Simulation summary

Al3SbAs2 in P3m1
functional: DFT-PBE
calculated Eg (direct): 0.575 eV

MgPbSe2 in R3m
functional: DFT-PBE
calculated Eg (direct): 1.660 eV

Al2AgCuSe4 in I-4, (001) in-plane biaxial strain of -2%
functional: DFT-r2SCAN
calculated Eg (direct): 1.539 eV

SnTiS2Se2 in P3m1
functional: SCAN
calculated Eg (direct): 0.478 eV

SiC7 in P-43m
functional: GW (G₀W₀@PBE)
calculated Eg (direct): 3.993 eV

GaInPAs in R3m
functional: DFT-r2SCAN
calculated Eg (direct): 0.738 eV

half-Heusler titanium nickel tin, +2.25% biaxial strain in (001), no Poisson relaxation
functional: GW (G₀W₀@PBE)
calculated Eg (direct): 1.461 eV

ZrPtS4, sheet, +1% uniaxial strain in its plane, at right angles to a shortest lattice vector
functional: DFT (LDA)
calculated Eg (direct): 0.963 eV